DFT results

According to r2SCAN meta-GGA, Ni<sub>6</sub>Al<sub>2</sub>B [Fm-3m] has a R at λ = 450 nm of 47 %, a R at λ = 550 nm of 56 %, a R at λ = 633 nm of 65 % and a R at λ = 650 nm of 66 %.
According to r2SCAN meta-GGA, Ca<sub>6</sub>Mg<sub>5</sub>Zn [Cmmm] has a R at λ = 450 nm of 57 %, a R at λ = 550 nm of 63 %, a R at λ = 633 nm of 58 % and a R at λ = 650 nm of 58 %.
According to r2SCAN meta-GGA, Ca<sub>3</sub>Pd<sub>2</sub>P<sub>3</sub> [Cmcm] has a R at λ = 450 nm of 36 %, a R at λ = 550 nm of 34 %, a R at λ = 633 nm of 34 % and a R at λ = 650 nm of 34 %.
At the r2SCAN meta-GGA level, Sr2Au2Al [C2/c] shows a R at λ = 450 nm of 62 %, a R at λ = 550 nm of 67 %, a R at λ = 633 nm of 67 % and a R at λ = 650 nm of 67 %.
At the r2SCAN meta-GGA level, LaNi<sub>2</sub>SbAs [P4/nmm] shows a R at λ = 450 nm of 43 %, a R at λ = 550 nm of 47 %, a R at λ = 633 nm of 47 % and a R at λ = 650 nm of 47 %.
At the r2SCAN meta-GGA level, BaNi<sub>2</sub>As<sub>4</sub> [Immm] shows a R at λ = 450 nm of 44 %, a R at λ = 550 nm of 46 %, a R at λ = 633 nm of 53 % and a R at λ = 650 nm of 53 %.
At the r2SCAN meta-GGA level, CaMgNi2In4 [Amm2] shows a R at λ = 450 nm of 56 %, a R at λ = 550 nm of 55 %, a R at λ = 633 nm of 52 % and a R at λ = 650 nm of 52 %.
According to r2SCAN meta-GGA, BaMg<sub>2</sub>Si<sub>2</sub> [I4/mmm] has a R at λ = 450 nm of 48 %, a R at λ = 550 nm of 47 %, a R at λ = 633 nm of 48 % and a R at λ = 650 nm of 47 %.
At the r²SCAN+rVV10 level, Cu<sub>2</sub>VSe<sub>4</sub> [P-42m] shows a R at λ = 450 nm of 30 %, a R at λ = 550 nm of 28 %, a R at λ = 633 nm of 33 % and a R at λ = 650 nm of 33 %.
At the r2SCAN meta-GGA level, NiGa2Al6 [Immm] shows a R at λ = 450 nm of 72 %, a R at λ = 550 nm of 62 %, a R at λ = 633 nm of 53 % and a R at λ = 650 nm of 51 %.
According to r2SCAN meta-GGA, PtCd [P4/mmm] has a R at λ = 450 nm of 50 %, a R at λ = 550 nm of 56 %, a R at λ = 633 nm of 60 % and a R at λ = 650 nm of 60 %.
At the r2SCAN meta-GGA level, Y<sub>3</sub>Ir<sub>8</sub>B<sub>6</sub> [Fmmm] shows a R at λ = 450 nm of 46 %, a R at λ = 550 nm of 48 %, a R at λ = 633 nm of 54 % and a R at λ = 650 nm of 54 %.